Computed values

formula & case & functional & remark & activation energy of the vacancy hop relative to Ta's own (barrier difference less binding) [eV] \\
\hline
Ge on Ta's site in amorphous Ni50Ta50 & mean over sites & RPBE on r2SCAN geometries & the same calculation in r2SCAN missed its lab check; a learned potential made the glass; only 2 sites gave a value; sites were chosen for an easy hop of the host's atom & 0.07 \\
amorphous TaB2 with one Ta atom replaced by Si & site-averaged & r²SCAN & not checked against measurements; a learned potential made the glass; only 2 sites gave a value; sites were chosen for an easy hop of the host's atom & -1.81 \\
amorphous TaB2 with one Ta atom replaced by B & site-averaged & RPBE on r2SCAN geometries & not checked against measurements; a learned potential made the glass; some hops differ from the host atom's; only 2 sites gave a value; sites were chosen for an easy hop of the host's atom & -1.94 \\